Computed values

* Zr4Zn2O (C2/m): DFT-r2SCAN volume 17.6 Å³/atom